First-principles data

When Mg8Sn7CAs16 [I-4] is calculated with HSEsol, the net magnetic moment μ is 0.00 Bohr magnetons per atom.

We ran DFT-r2SCAN on K3O3N [I4cm, #108] and found that its net magnetic moment μ is 0.00 Bohr magnetons per atom.

We ran DFT-r2SCAN on Ni21Ca2B6 [Fm-3m, #225] (remark: the magnetic order is undecided) and found that its net magnetic moment μ is 0.00 Bohr magnetons per atom.

When W2ThSi2C [P4/mmm, #123] is calculated with r2SCAN+rVV10, the net magnetic moment μ is 0.00 Bohr magnetons per atom.